Calculated properties

- EuIrGa₃ [I4mm, no. 107]: r2SCAN cell volume per atom 19.6 Å3/atom